ZrMo2O6 (P42/mnm) by r2SCAN meta-GGA → maximum atomic magnetic moment μ_max 1.12 Bohr magnetons, volume magnetization μ0M 0.44 T, absolute DOS spin polarization at EF 100 %, E(lowest non-FM order) − E(FM) 31 meV per magnetic atom